Calculated properties

When L21 MnNi<sub>2</sub>Ge (+3% uniaxial strain along [001]) is calculated with GGA-PBEsol, the magnetic moment is 1.0 μB/atom.

We ran RPBE on LiSrTiH<sub>6</sub> (F-43m) (-1% uniaxial strain along [111]) and found that its magnetic moment is 0.1 μB/atom.

When Sr<sub>2</sub>ZrRuO<sub>6</sub> (I4/m) (+0.8% uniaxial strain along [001]) is calculated with optB88-vdW, the magnetic moment is 0.2 μB/atom.

We ran DFT-LDA on PbFeO<sub>2</sub> (P4/mmm) and found that its magnetic moment is 1.0 μB/atom.

When Fe<sub>4</sub>Co<sub>3</sub>Pt (Im-3m) is calculated with GGA-PBEsol, the magnetic moment is 2.1 μB/atom.

We ran GGA-PBEsol on Ti<sub>2</sub>Fe<sub>4</sub>PbC (R-3m) and found that its magnetic moment is 0.4 μB/atom.

When Fe<sub>7</sub>Ni (Im-3m) is calculated with GGA-PBE, the magnetic moment is 2.2 μB/atom.

When B8 FeO (+4.5% uniaxial strain along [11-20]) is calculated with GGA-PBEsol, the magnetic moment is 0.0 μB/atom.

We ran GGA-PBE on WVO<sub>4</sub> (Cmmm) (-1.2% uniaxial strain along [100]) and found that its magnetic moment is 0.4 μB/atom.

When Ti<sub>3</sub>InN<sub>4</sub> (Pm-3m) (on the lattice of Zr3InN4) is calculated with GGA-PBE, the magnetic moment is 0.1 μB/atom.

We ran GGA-PBE on Ti<sub>4</sub>NiCu<sub>3</sub>Al<sub>4</sub> (Pm) (-1.5% biaxial strain in the (001) plane) and found that its magnetic moment is 0.3 μB/atom.

We ran optB88-vdW on Pd<sub>2</sub>MnNiO<sub>4</sub> (P2/m) and found that its magnetic moment is 0.5 μB/atom.